Crystal & Space group & System & Theory & Phonon frequency at 50% of cumulative κ_lat (grain size 100 nm) [cm-1] & Phonon frequency at 90% of cumulative κ_lat (grain size 100 nm) [cm-1] \\
\hline
Ca2OTe & P4/nmm & at 300 K & DFT (r2SCAN) & 74 & 271 \\
Sr4OI6 & P63mc, No. 186 & 300 K & r2SCAN+rVV10 & 27 & 100 \\
MgMnTiS4 & Imma & at 300 K & DFT (r2SCAN) & 52 & 188 \\
CeCdAsO & P4/nmm & at 300 K & DFT (r2SCAN) & 57 & 288 \\
SrCa2Bi2 & P-3m1, No. 164 & 600 K & r2SCAN+rVV10 & 36 & 72 \\
Ho2Se3 & Fddd, No. 70 & 300 K & r2SCAN+rVV10 & 41 & 96 \\
Na5Tb4Si4O16F & I-4, No. 82 & 300 K & DFT (r2SCAN) & 54 & 240 \\
SrBOF3 & P21/c, No. 14 & 600 K & DFT (r2SCAN) & 153 & 884 \\
CaNbSi2O7 & C2, No. 5 & 600 K & DFT (r2SCAN) & 115 & 480 \\
PdV2O6 & C2/c & at 600 K & DFT (r2SCAN) & 80 & 698 \\
MnFeTi2O6 & P1, No. 1 & 300 K & r2SCAN+U & 98 & 255 \\
AgAlS2 & Pna21 & at 300 K & DFT (r2SCAN) & 45 & 347 \\